[HSE06 on r2SCAN geometries] melt-quenched amorphous InGaZnO4 (quench rate 3 K/ps), Zn atom (bonded to 4 O; 2.57 Å from the defect) at interstitial H (charge -1; as a hydroxyl; nearest metals Zn at 2.3 Å, Zn at 2.6 Å, Zn at 2.6 Å, In at 2.7 Å and Zn at 2.9 Å) (remark: such values missed their lab check; a learned potential made the glass; metals trap two of the electrons, and in HSE06 such forms are almost never as stable as charge +1; includes a lasting rearrangement of the glass): zinc-67 quadrupolar coupling C_Q = 20.7 MHz